Simulation summary

When Mo(PF$_3$)* → Mo* + PF$_3$* on the Mo/N-terminated β-Mo$_2$N(001) surface is calculated with RPBE//rev-vdW-DF2 (remark: further bonds break past the saddle), the activation energy from the adsorbed reactant is 0.36 eV.
We ran r²SCAN+rVV10//rev-vdW-DF2 on TaBr* → Ta* + Br* on Al-terminated Al$_3$Ta(110) with 6.5 Al/nm² preadsorbed (1.4 nm² cell) (remark: the same calculation in rev-vdW-DF2 missed its lab check on clean surfaces' barriers; the barrier may be too high, as the path starts above the reactants' lowest state; the surface itself rearranges) and found that its activation energy from the adsorbed reactant is 1.15 eV and its transition-state energy relative to that on the clean surface, both referenced to the gas phase is -0.50 eV.
We ran optB88-vdW//rev-vdW-DF2 on the elementary step CH$_3$CH$_2$CH$_3$* → CH$_3$CHCH$_3$* + H* on the Al/Cu-terminated θ-CuAl$_2$(101) surface (remark: the same calculation in rev-vdW-DF2 missed its lab check) and found that its activation energy from the adsorbed reactant is 1.56 eV and its transition-state energy referenced to the vapour-phase reactant is 1.21 eV.
When the reaction Co(tmeda)(C2H5)Cl* → Co(tmeda)(C2H4)Cl* + H* on Co(0001) (tmeda: tetramethylethylenediamine) is calculated with RPBE//rev-vdW-DF2 (remark: the barrier may be far too high, as the path may not begin at the reactant's lowest pose; further bonds break past the saddle), the activation energy from the adsorbed reactant is 2.00 eV.
We ran optB88-vdW//rev-vdW-DF2 on the dissociation of adsorbed SiBr$_3$Cl into adsorbed SiBr$_2$Cl and Br on Mo/Si-terminated tetragonal MoSi$_2$(110) (remark: the same calculation in rev-vdW-DF2 missed its lab check; the barrier may be too low, as DFT didn't follow the whole path) and found that its activation energy from the adsorbed reactant is 0.23 eV and its transition-state energy referenced to the vapour-phase reactant is -2.27 eV.
We ran RPBE//rev-vdW-DF2 on the reaction Ru(acac)2(CO)2* → Ru(acac)2(CO)* + CO* on Al-terminated RuAl(100) precovered with 22.3 Ru per nm² (1.61 nm² cell, acac: acetylacetonate) (remark: the program warned about an electronic state; the search may have missed a lower arrangement of the layer) and found that its activation energy from the adsorbed reactant is 1.25 eV and its transition-state energy referenced to the vapour-phase reactant is -0.45 eV.
We ran RPBE//rev-vdW-DF2 on Ir(acac)(CO)$_2$* → Ir(acac)(CO)* + CO* on Ir(211) with 5.5 H per nm² preadsorbed (1.82 nm² cell, acac: acetylacetonate) (remark: an adsorbed state may be short-lived; the top lies below the separated reactants or products) and found that its activation energy from the adsorbed reactant is -0.01 eV.
When the reaction Al(C2H5)(dmap)* → Al(dmap)* + C2H5* on Al/Cu-terminated η2-CuAl(001) (axes b < c < a) (dmap: 1-dimethylamino-2-propoxide) is calculated with rev-vdW-DF2 (remark: this method missed its lab check), the activation energy from the adsorbed reactant is 0.79 eV.
When Ta(CH$_3$)$_2$Cl* + NH* formation from Ta(CH$_3$)$_2$(NH)Cl* on the (10-11) plane of ε-TaN with a terminating N layer is calculated with r²SCAN+rVV10//rev-vdW-DF2 (remark: the same calculation in rev-vdW-DF2 missed its lab check), the activation energy from the adsorbed reactant is 0.81 eV.
We ran RPBE//rev-vdW-DF2 on the reaction HCOOH* → HCOO* + H* on Ru(10-15) precovered with 1.8 (Cp) per nm² (1.69 nm² cell) and found that its activation energy from the adsorbed reactant is 0.36 eV and its E$_a$,rev (from separately adsorbed products) is 1.78 eV.
We ran r²SCAN+rVV10//rev-vdW-DF2 on CH$_2$CHCH* → CHCHCH* + H* on Rh(100) (remark: the same calculation in rev-vdW-DF2 missed its lab check) and found that its activation energy from the adsorbed reactant is 0.26 eV.
When the reaction SiFI* → SiF* + I* on Si-terminated ZrSi$_2$(021) (axes c < a < b) is calculated with r²SCAN+rVV10//rev-vdW-DF2 (remark: the same calculation in rev-vdW-DF2 missed its lab check), the activation energy from the adsorbed reactant is 0.29 eV.
When *SiClCH3 decomposition to *CH3 + *SiCl over the Ni/Si-terminated (010) facet of NiSi (lattice constants b < a < c) is calculated with RPBE//rev-vdW-DF2, the activation energy from the adsorbed reactant is 0.81 eV.
When cleavage of SiH$_2$I$_2$* into SiHI$_2$* + H* on a tetragonal WSi$_2$(112) slab terminated by Si and pre-covered by 4.8 CH$_3$ per nm² (1.24 nm² cell) is calculated with optB88-vdW//rev-vdW-DF2 (remark: the same calculation in rev-vdW-DF2 missed its lab check on clean surfaces' barriers; the surface itself rearranges; the layer rearranges into a higher form than its reference, and a lower one may exist), the activation energy from the adsorbed reactant is 1.09 eV, the E$_a$,rev (from separately adsorbed products) is 1.27 eV and the transition-state energy referenced to the vapour-phase reactant is 0.64 eV.
We ran RPBE//rev-vdW-DF2 on the surface reaction SiH$_2$I(a) → SiHI(a) + H(a) on the Si termination of HfSi(210) (unit cell axes b < c < a) (remark: the barrier may be far too high, as the path may not begin at the reactant's lowest pose) and found that its activation energy from the adsorbed reactant is 0.45 eV.
When the reaction NH3* → NH2* + H* on Mo(321) precovered with 9.0 CO per nm² (1.11 nm² cell) is calculated with r²SCAN+rVV10//rev-vdW-DF2 (remark: the same calculation in rev-vdW-DF2 missed its lab check on clean surfaces' barriers; the layer has a lower arrangement that the search missed; the search may have missed a lower arrangement of the layer), the activation energy from the adsorbed reactant is 1.25 eV and the transition-state energy relative to that on the clean surface, both referenced to the gas phase is 0.38 eV.
When the reaction Hf(MeCp)2(NH2)* → Hf(MeCp)2* + NH2* on Hf/N-terminated HfN(100) is calculated with RPBE//rev-vdW-DF2, the activation energy from the adsorbed reactant is 0.84 eV.
We ran r²SCAN+rVV10//rev-vdW-DF2 on the elementary step Al(N(CH$_3$)$_2$)F$_2$* → F* + Al(N(CH$_3$)$_2$)F* on the Al termination of Ni$_2$Al$_3$(10-11) (remark: the same calculation in rev-vdW-DF2 missed its lab check) and found that its activation energy from the adsorbed reactant is 0.66 eV and its transition-state energy referenced to the vapour-phase reactant is -2.48 eV.
We ran r²SCAN+rVV10//rev-vdW-DF2 on SiHF$_3$* → SiHF$_2$* + F* on Pt(111) (remark: the same calculation in rev-vdW-DF2 missed its lab check; it probably has a faster way to split; DFT didn't follow the whole path) and found that its activation energy from the adsorbed reactant is 0.98 eV and its transition-state energy referenced to the vapour-phase reactant is 0.64 eV.
When the reaction Ni(CH2CHCH2)(Cp)* → Ni(CH2CHCH2)* + (Cp)* on Ni-terminated δ-Ni2Si(100) (axes b < a < c) precovered with 7.6 H per nm² (1.05 nm² cell) is calculated with r²SCAN+rVV10//rev-vdW-DF2 (remark: the same calculation in rev-vdW-DF2 missed its lab check on clean surfaces' barriers; the layer rearranges into a higher form than its reference, and a lower one may exist; an adsorbate's ring lies on the surface, and has nearly left its metal), the activation energy from the adsorbed reactant is 0.13 eV.
When CH3CH(CH3)NCC(a) → CH3CH(CH3)N(a) + C2(a), CoSi2(110), Co/Si termination is calculated with RPBE//rev-vdW-DF2, the activation energy from the adsorbed reactant is 0.54 eV.
We ran RPBE//rev-vdW-DF2 on the elementary step cyclo[CH(SiH$_2$)CHCHCHCH]_ads → Cp_ads + SiH$_2$_ads at the silicon/titanium-terminated Ti$_5$Si$_3$(0001) surface (remark: the program warned about an electronic state) and found that its activation energy from the adsorbed reactant is 0.73 eV.
We ran rev-vdW-DF2 on the reaction Co(Me-amd)2* → Co(CH3NC(CH3)NCH2)(Me-amd)* + H* on Co/Si-terminated CoSi(100) precovered with 10.2 H per nm² (1.56 nm² cell, Me-amd: N,N'-dimethylacetamidinate) (remark: this method missed its lab check on clean surfaces' barriers; the barrier may be far too high, as the path may not begin at the reactant's lowest pose) and found that its activation energy from the adsorbed reactant is 1.88 eV.
When the reaction Si2Cl6* → 2 SiCl3* on Si-terminated PtSi(011) (axes b < a < c) precovered with 3.8 PF3 per nm² (1.58 nm² cell) is calculated with r²SCAN+rVV10//rev-vdW-DF2 (remark: the same calculation in rev-vdW-DF2 missed its lab check on clean surfaces' barriers; the layer has a lower arrangement that the search missed; the surface itself rearranges; only an estimate, as no saddle converged), the activation energy from the adsorbed reactant is 0.97 eV and the transition-state energy referenced to the vapour-phase reactant is 0.41 eV.
We ran r²SCAN+rVV10//rev-vdW-DF2 on the surface reaction CHNH$_2$(a) → NH$_2$(a) + CH(a) on (Sc,Si)-terminated ScSi(010) in the c < a < b axis convention (remark: the same calculation in rev-vdW-DF2 missed its lab check) and found that its activation energy from the adsorbed reactant is 0.58 eV.
When cleavage of SiH$_3$CH$_3$* into SiH$_2$CH$_3$* + H* on a NbSi$_2$(10-12) slab terminated by Si and pre-covered by 3.9 N(CH$_3$)$_2$ per nm² (1.53 nm² cell) is calculated with RPBE//rev-vdW-DF2 (remark: an adsorbed state may be short-lived; the layer rearranges into a higher form than its reference, and a lower one may exist; the reactant is unbound in this method, so this means little), the activation energy from the adsorbed reactant is 0.90 eV.
When the reaction Co(CO)4* → Co(CO)3* + CO* on Al/Co-terminated CoAl(110) precovered with 3.3 C2H5 per nm² (0.91 nm² cell) is calculated with r²SCAN+rVV10//rev-vdW-DF2 (remark: the same calculation in rev-vdW-DF2 missed its lab check on clean surfaces' barriers; it may split as it lands; the barrier may be too high, as the path starts above the reactants' lowest state; the slab's lower magnetic state isn't used), the activation energy from the adsorbed reactant is 0.90 eV.
When the reaction Zr(CH3CH(CH2)CH3)CpCl2* → ZrCpCl2* + CH3CH(CH2)CH3* on Al-terminated D023-ZrAl3(110) is calculated with RPBE//rev-vdW-DF2 (remark: the barrier may be too low, as DFT didn't follow the whole path; the top lies below the separated reactants or products), the activation energy from the adsorbed reactant is -0.08 eV.
When the reaction Al(N(CH3)2)2(CH3)* → Al(N(CH3)2)(CH3)* + N(CH3)2* on Al-terminated Al3Ti(110) precovered with 8.6 C per nm² (1.4 nm² cell) is calculated with optB88-vdW//rev-vdW-DF2 (remark: the same calculation in rev-vdW-DF2 missed its lab check on clean surfaces' barriers; the surface itself rearranges; the layer rearranges into a lower form than its reference; the layer has a lower arrangement that the search missed; counts from the reactant's rearranged layer; may include a further rebuilding of the surface), the activation energy from the adsorbed reactant is 0.48 eV and the E$_a$,rev (from separately adsorbed products) is 0.41 eV.
When transfer of one H atom from adsorbed cyclo[CH$_2$CH$_2$CH$_2$CHCH] to the surface, giving cyclo[CH$_2$CH$_2$CHCHCH]*, on the aluminum-terminated (100) facet of NiAl is calculated with RPBE//rev-vdW-DF2, the activation energy from the adsorbed reactant is 0.98 eV and the transition-state energy referenced to the vapour-phase reactant is 0.13 eV.